When niobium on the indium site (Nb_In) in rhombohedral ZnInGaO₄ (R3m) (ordered model, charge +2, no free-carrier scattering, 1e20 defects/cm³) is calculated with r²SCAN + T-matrix and Boltzmann transport (remark: this method missed its lab check on dopants that give free carriers; the defect's scattering is probably a little low; the change in the bonds probably reaches beyond the atoms calculated; the real, disordered material conducts heat much less well), the mean phonon-defect scattering rate from the force-constant change alone (1 THz) is 0.37 ns⁻¹, the mean phonon-defect scattering rate from the force-constant change alone (1.5 THz) is 2.9 ns⁻¹ and the mean phonon-defect scattering rate from the force-constant change alone (2 THz) is 52 ns⁻¹.
We ran ωB97M-V//ωB97X-D3(BJ) on the gas-phase proton-transfer reaction Mo(OH)Cl₄ + H₂O → Mo(OH)₂Cl₃ + HCl (remark: this method missed its lab check on activation energies) and found that its activation enthalpy at 298 K (from separated reactants, doublet path) is 2.7 kJ/mol.
We ran DFT-r2SCAN on a Zn atom (bonded to 4 O; 2.67 Å from the defect) at an O vacancy holding one H (charge +1; as H on metal; the missing O was bonded to 4 Zn; nearest metals Zn at 1.9 Å, Zn at 2.0 Å, Zn at 2.2 Å, Zn at 2.3 Å and Zn at 2.7 Å) in non-crystalline In-Zn oxide of metal composition In:Zn = 1:5 (remark: not checked against measurements; a learned potential made the glass; without the cell's charged background, about 0.2 eV higher per unit of positive charge; with the core hole its sign may differ) and found that its initial-state Zn 1s binding-energy shift (relative to its element's mean in the defect-free film) is -0.25 eV and its initial-state Zn 1s binding-energy shift (relative to the same atom without the defect) is 0.01 eV.
When a Si vacancy close to the SiO₂/strained Si₀.₇₅Ge₀.₂₅(110) interface (in-plane lattice constant of Si) (0.8 Å into the Si0.75Ge0.25 from interface 2, at a site bonded to 1 O + 3 Si, Fermi level at the VBM of Si0.75Ge0.25, against Si) is calculated with HISS (remark: one site in one model; not converged with the cell's size; not checked against measurements), the formation energy (charge -2) is 5.63 eV.